First-principles data

RPBE gives AuCuSn2 (space group Pnnm) (uniaxial strain ε = +2% along [010]) a D(E) averaged from about 0.2 eV below to about 0.2 eV above E_F of 0.325 states/eV per atom.
MACE-MPA-0 (machine-learned potential) gives B2 PdAl (space group Pm-3m) a polycrystalline longitudinal sound velocity of 5.151 km s⁻¹, a speed of sound (shear waves, polycrystal) of 2.309 km s⁻¹ and a Debye temperature from elastic constants of 319.1 K.
DFT-r2SCAN gives a freestanding sheet of Nb2Se3S (under an in-plane biaxial strain of +0.75%) a work function of 5.79 eV.
vdW-DF2 predicts that HfPtSe4 (space group P2/m) (remark: doubtful: the gap is so narrow that the bands may be inverted) has an electron effective mass m* of 0.31 mₑ.
DFT-PBEsol predicts that Pt2Co2GeSi3 (space group Pm) has a volume per atom of 13.4 Å³/atom.
PET-OMat-S (machine-learned potential) gives yttrium monoarsenide (space group Fm-3m) (using the YSb cell parameters) a bulk elastic modulus of 29 GPa.
WC gives TiVO3 (space group R-3) (+2% biaxial strain in the (11-20) plane) a magnetic moment per atom of 0.00 μ_B/atom.
PBE+D3(BJ) predicts that Mo3ReS8 (space group Imm2) (uniaxial strain ε = +0.75% along [100]) has a D(E) averaged from about 0.4 eV below to about 0.4 eV above E_F of 0.249 states/eV per atom, an E_strained − E_unstrained of 0.480 meV/atom and a uniaxial normal stress (compression negative) of 1.234 GPa.
SCAN gives CuGaPCl (space group I2_12_12_1) (-1% equibiaxial strain in (100)) a computed energy gap of 1.01 eV.
DFT-r2SCAN gives PtPdSi (space group F-43m) a lowest zone-center optical phonon frequency (negative if imaginary) of 178.3 cm-1.
DFT-PBEsol predicts that Mg5ZnO6 (space group P31m) (under 5 GPa pressure) has a computed min. direct gap of 3.039 eV.
DFT-PBEsol predicts that trigonal K3NaCr2O8 (remark: doubtful) has an electron effective mass m* of 4.86 mₑ.
rev-vdW-DF2 gives B2NP (space group Pmm2) (under 1 GPa pressure) (remark: doubtful) a harmonic mean of the directional hole effective masses of 0.477 mₑ.
r2SCAN+rVV10 gives NbWMo2S8 (space group Pmm2) (+3% shear strain between [100] and [001]) a D(E) averaged from about 0.4 eV below to about 0.4 eV above E_F of 0.269 states/eV per atom.
DFT-PBEsol gives In2GaAlO6 (space group Cm) (-1% equibiaxial strain in (001)) an electron effective mass m* of 0.22 mₑ.
DFT-PBEsol gives Ga5P3As2 (space group R3m) (using the In5P3As2 cell parameters) an average nearest-neighbor distance ⟨d_NN⟩ of 2.554 Å and an avg. NN distance at the Ga site (4 neighbors) of 2.582 Å.